Computed values

Mg diffusion along the Σ5 (001) twist GB in fcc Al was studied in r2SCAN (remark: this method missed its lab check), where its segregation energy from its most stable site in bulk Al (negative if bound) equals -0.24 eV.